tetragonal MnNi3La2Ge4 [P-4m2, tetragonal] by PBEsol (remark: without LO-TO splitting) → highest-frequency Γ mode without LO–TO splitting 253 cm^-1
orthorhombic HgMg5STe5 [Pmm2, orthorhombic] by MACE-MPA-0 (machine-learned potential) (remark: without LO-TO splitting) → highest-frequency Γ mode without LO–TO splitting 284 cm^-1
hexagonal In2AuNi3 [P6/mmm, hexagonal] by PBEsol (remark: without LO-TO splitting) → highest-frequency Γ mode without LO–TO splitting 250 cm^-1
cubic In2Lu6N [Fm-3m, cubic] by PET-OMat-S (machine-learned potential) (remark: without LO-TO splitting) → highest-frequency Γ mode without LO–TO splitting 371 cm^-1
monoclinic AsAl3N3Sb [Cm, monoclinic] by MACE-MPA-0 (machine-learned potential) (remark: without LO-TO splitting) → highest-frequency Γ mode without LO–TO splitting 832 cm^-1
NbNi7 [Fm-3m] by SevenNet-0 (machine-learned potential) (remark: without LO-TO splitting) → highest-frequency Γ mode without LO–TO splitting 279 cm^-1
trigonal Al2In [P-3m1, trigonal], -2% biaxial strain in the (0001) plane by WC (remark: without LO-TO splitting) → highest-frequency Γ mode without LO–TO splitting 256 cm^-1
orthorhombic PtNiRuTa [Pmmm, orthorhombic] by SevenNet-0 (machine-learned potential) (remark: without LO-TO splitting) → highest-frequency Γ mode without LO–TO splitting 209 cm^-1